Calculated properties

* tetragonal MoSi2 in I4/mmm, suspended (001)-oriented film, 3.13 nm in thickness,, 24-atomic-layer slab, both surfaces Si-terminated, unrelaxed spacing of 1.29 Å to the subsurface Mo layer, T = 300 K, transport along [110]: r2SCAN meta-GGA (remark: not checked against measurements) ballistic conductance per unit width for a Fermi level shift of -0.2 eV 7.38 G₀/nm, ballistic conductance per unit width for a Fermi level shift of -0.1 eV 6.38 G₀/nm, ballistic conductance per unit width for a Fermi level shift of +0.1 eV 7.49 G₀/nm, ballistic conductance per unit width for a Fermi level shift of +0.2 eV 7.94 G₀/nm
* gaseous Ru(CO)4(SMe2)⁺, doublet, cation of: tetracarbonyl(dimethyl sulfide)ruthenium: ωB97X-D3(BJ) shortest center-to-ligand Ru-C distance 1.951 Å, center-to-ligand d_max(Ru–C) 1.991 Å, Ru-S internuclear distance 2.407 Å, minimum C-Ru-C angle 90 degrees, widest C–Ru–C angle 169 degrees, minimum bond angle θ(C–Ru–S) 87 degrees
* 4H-SiC (11-20) surface with the remaining sites H-covered, reaction C3H8(g) → CH(CH3)2* + H* (dissociative adsorption; CH(CH3)2 goes to the Si atom and H to the C atom) at two bonded surface atoms (bare Si and bare C), in-plane supercell area 1.07 nm²: transition-state theory on rev-vdW-DF2//r2SCAN+rVV10 (remark: r2SCAN+rVV10 missed its lab check on barriers; a lower path may exist) log10 of the rate constant in s⁻¹ from the adsorbed state at 1100 °C 8.5
* slab model of the orthorhombic Pca21 HfO2 (100) surface (free-standing, 6 cation layers), polar c direction, ε_∥ = -3% (biaxial), both faces bare: r2SCAN on r2SCAN+rVV10 geometries (remark: not checked against measurements) surface energy σ (mean of both faces, relative to the equally strained crystal) 1.75 J/m^2, energy above the unstrained bulk P21/c phase 591.5 meV per cation, ΔE_bulk of the parent crystal at the same strain vs. the strain-free m-phase (P21/c) 159.0 meV per cation, size of the vacuum-level shift from one face to the other 0.00 eV
* (Al, Ge)-codoped Pbcn HfO2 with 12.5% Al and 6.25% Ge on the cation sublattice and 3.12% compensating vacancies on the O sublattice, relaxed lattice parameters and positions (zero stress), one Hf26Al4Ge2O62 SQS, no configurational averaging: r2SCAN meta-GGA (remark: not checked against measurements) smallest pseudocubic lattice constant 4.844 Å, intermediate edge length of the pseudocubic cell 5.146 Å, max(a_pc, b_pc, c_pc) 5.645 Å
* hexagonal Ba2NiSi3 in P-62m, r²SCAN geometry: r2SCAN meta-GGA Fermi velocity averaged over the Fermi surface 4.46 ×10⁵ m/s
* Pbcn ZrO2 (011) slab in vacuum (8 cation layers), indices for (a, b, c) = (5.0, 5.6, 5.2) Å, 3 H2O(ads) per 38 Å² on each side: r2SCAN+rVV10 (remark: not checked against measurements; the Pbcn crystal isn't quite a minimum; sensitive to the arrangement of H) size of the vacuum-level shift from one face to the other 0.53 eV
* Si, V_Si–Zn_Si center, N↑ − N↓ equivalent to 0 μB at q = 0 and 1 μB at q = -1: HSE06 hybrid DFT (remark: it has rearranged away from the named sites; such values missed their lab check) PL band width W(0 K) for electron capture by the 0 state 0.06 eV, emission FWHM at 0 K for hole capture in charge state -1 0.07 eV
* adsorbate-free Mo(110), surface Mo atom (bonded to 10 Mo, and to 2 Cl of the adsorbate; 0.1 Å above the adsorbate-free surface's top heavy atom) beside the adsorbed product of the step MoCl5 → MoCl4* + Cl*, coverage 0.89 × 10¹⁴ cm⁻²: PBEsol ΔSCF on r2SCAN+rVV10 geometries (remark: its lab check passed, but had no case like this; the product may have lower forms) Mo 3d5/2 core-level binding energy (CLBE, Fermi-level reference, aligned to one measured peak) 227.75 eV, Mo 3d5/2 CLS relative to the substrate component -0.15 eV
* gas-phase dissociation disilazane → SiH3NH + SiH3: r2SCAN-D4//ωB97X-D3(BJ) (remark: not checked against measurements) bond dissociation energy at 0 K 4.29 eV
* BAs in F-43m, in shear on (111) along [-1-12], other stresses relaxed: r2SCAN meta-GGA separation of the boron–arsenic neighbours most extended by the load when sheared to 17.5% strain 2.123 Å, separation of the boron–arsenic neighbours most extended by the load when sheared to 21% strain 2.151 Å, separation of the boron–arsenic neighbours most extended by the load when sheared to 24.5% strain 2.194 Å, separation of the boron–arsenic neighbours most extended by the load when sheared to 25.8% strain 2.219 Å, separation of the boron–arsenic neighbours most extended by the load when sheared to 28% strain 2.263 Å, separation of the boron–arsenic neighbours most extended by the load when sheared to 31.5% strain 2.395 Å
* amorphous Ta2O5 with 4.7 OH per nm², reaction O-H* + MoO2Cl2 → O-MoO2Cl* + HCl at a full inhibitor layer of bis(dimethylamino)dimethylsilane (bound by SiMe2(NMe2)2 + H* → SiC4H12N* + C2H7N; 3.1 per nm²), 1.27 nm² cell: HSE06-D3(BJ)//r2SCAN+rVV10 (remark: not checked against measurements; one patch of a glass that a learned potential made; the separated products may be too high; the slab has a lower form) ΔE_rxn (separated reactants → separated products) 0.23 eV
* substitutional nitrogen impurity (N_O) in low-density (4.75 g cm⁻³) amorphous InGaZnO4, O site with Ga–O = 1.82 Å and In–O = 2.07, 2.17 Å before defect formation, E_F = E_CBM, chemical potentials from ½N2 and ½O2: HISS (remark: a learned potential made the glass; not checked against measurements, and a related check on crystals missed; a single hole may be bound too weakly; one site in one model) energy of formation for charge state 0 4.76 eV
* CH3C(O)CHC(CH2)O(ads) on Ru(10-11): RPBE//rev-vdW-DF2 (remark: the same calculation in rev-vdW-DF2 missed its lab check) formation energy (gas-phase references: CH4, H2O, H2) 5.76 eV
* gas-phase dissociation LaH(NHMe)2⁻ → La(NHMe)2⁻ + H: ωB97M-V//ωB97X-D3(BJ) (remark: not checked against measurements) reaction energy for dissociation at 0 K 2.63 eV
* extra La atom in organosilicate glass (SiCOH) with one methyl group to each Si, defect charge +1, ensemble average over cells: r2SCAN meta-GGA (remark: not checked against measurements; the glass is a bond-switching model; charge or spin leaves the guest in some cells; a saddle is unconfirmed; a lower path may be missing) E_m (10 Å, from lowest-energy site) 3.77 eV